DFT results

1. EtI adsorbed on amorphous Al2O3 with 7.2 OH per nm², coverage 0.90 per nm², intact: r2SCAN+rVV10 (remark: one small patch, and a learned potential made the glass; the surface is metastable, as it has a lower form) shortest bond from adsorbate I to surface Al 3.19 Å, largest change in I-C bond length on adsorption 0.017 Å, largest change in C-C bond length on adsorption -0.002 Å, largest change in C-H bond length on adsorption 0.002 Å
2. polar orthorhombic (Pca21) ZrO2 with N on 3.12% of the anion sites and F on 3.12% of the anion sites, stress-free, Zr32O60N2F2 cell, single domain, axis 1 the long one and 3 along the polarization as counted from fluorite: DFT-r2SCAN (remark: not checked against measurements) piezoelectric constant e33 -1.18 C/m², piezoelectric constant e31 -1.79 C/m², piezoelectric constant e32 -1.73 C/m², piezoelectric constant e15 -0.31 C/m², piezoelectric constant e24 0.66 C/m²
3. α-Si3N4 in P31c, Br on N's site, on the 6c site with 3 Si neighbours at a mean 1.73 Å: r2SCAN with HSE06 band edges zero phonon line (hole capture at charge -1) 3.63 eV, relaxation energy (hole capture at charge -1) 1.01 eV, mean phonon energy (hole capture at charge -1) 68 meV, classical barrier to nonradiative capture (hole capture at charge -1) 1.71 eV, emission width at 300 K (hole capture at charge -1) 0.66 eV
4. InGaZnO4 (amorphous, low density, 4.75 g/cm³), Zn atom (bonded to 3 O; 2.38 Å from the defect) at interstitial H (charge +1; as a hydroxyl; nearest metals Zn at 2.4 Å, Ga at 2.5 Å, Zn at 2.7 Å, Zn at 3.3 Å and Zn at 3.3 Å): DFT-r2SCAN (remark: not checked against measurements; a learned potential made the glass; includes a lasting rearrangement of the glass; without the cell's charged background, about 0.2 eV higher per unit of positive charge; with the core hole its sign may differ) initial-state Zn 1s binding-energy shift (relative to its element's mean in the defect-free film) 0.76 eV, initial-state Zn 1s binding-energy shift (relative to the same atom without the defect) 0.23 eV
5. monoclinic HfO2, C_i: DD-RSH-CAM (remark: a lower state may be missing; a charge may not be stable; this method missed its lab check on levels) emission width at 300 K (hole capture at charge +1) 0.99 eV
6. α-quartz SiO2, Hf_i, in the lowest form on its migration path: DFT-r2SCAN (remark: depends on the cell's size; a rival form or path lies close; not checked against measurements) relaxation volume (charge +4, Fermi level at the valence band top) -20.7 Å³, relaxation volume (charge +4, Fermi level at the conduction band bottom) 39.0 Å³
7. splitting of a free SiF3(OH) molecule into neutral SiF2(OH) and F fragments: r2SCAN-D4//ωB97X-D3(BJ) (remark: not checked against measurements) bond dissociation energy at 0 K 6.85 eV
8. gaseous Zr(GeH3)Cl3, name: trichloro(germyl)zirconium: ωB97M-V//ωB97X-D3(BJ) change in the cation's energy on relaxing from the neutral's geometry -0.72 eV, change in the anion's energy on relaxing from the neutral's geometry -0.45 eV
9. bare Cu(111) slab, reaction Hf(NMe2)4 → C8H23HfN4* + H* (by C-H scission; Hf(NMe2)4 = tetrakis(dimethylamido)hafnium) at a full inhibitor layer of pivalic acid (bound by tBuCOOH → C5H9O2* + ½ H2; 3.4 per nm²), less one molecule per cell,, 1.48 nm² cell: rev-vdW-DF2//r2SCAN+rVV10 (remark: not checked against measurements; no path to this product was searched; the inhibitors move aside, over an unknown barrier) reaction energy (from the separated reactants to the adsorbed products) -0.52 eV
10. an extra Sn atom in organosilicate glass (SiCOH) with CH2 as a quarter of its bridges, charge +1, Fermi level at mid-gap, mean over cells' lowest sites: HSE06 on r2SCAN geometries (remark: not checked against measurements; the glass is a bond-switching model) solution energy (against a free Sn atom) -0.45 eV
11. bare W(110) slab, reaction HfCl4 → HfCl3* + Cl* at a full inhibitor layer of 1-hexyne (bound by BuCCH → C6H9* + ½ H2; 5.4 per nm²), less one molecule per cell,, 1.48 nm² cell: r2SCAN+rVV10 (remark: not checked against measurements; from a constrained structure, not a true saddle; the top may be a constrained point on the way into the layer) transition-state energy (relative to the separated reactants) 0.78 eV, shift of the transition-state energy by the inhibitor (inhibited less uninhibited surface, each at its best site) 3.80 eV
12. gas-phase reaction e + CH3CF3 → CH3⁺ + CF3 + 2e, parent molecule: 1,1,1-trifluoroethane: CCSD(T)//ωB97X-D3(BJ) thermochemical threshold energy at 0 K 14.18 eV